First-principles data

We ran rev-vdW-DF2 on the reaction Mo((CH3)3CN)2(N(CH3)2)2* → Mo((CH3)3CN)2(CH3NCH2)(N(CH3)2)* + H* on Mo(110) precovered with 11.4 Si per nm² (1.75 nm² cell) (remark: this method missed its lab check on clean surfaces' barriers; the surface itself rearranges; the barrier may be too high, as the path starts above the reactants' lowest state) and found that its activation barrier from the adsorbed reactant is 1.11 eV.
When the reaction Ru(cyclo[CCHCHCHCH])(Cp)* → Ru(Cp)* + cyclo[CCHCHCHCH]* on Ru(10-11) is calculated with r²SCAN+rVV10//rev-vdW-DF2 (remark: the same calculation in rev-vdW-DF2 missed its lab check), the activation barrier from the adsorbed reactant is 0.65 eV.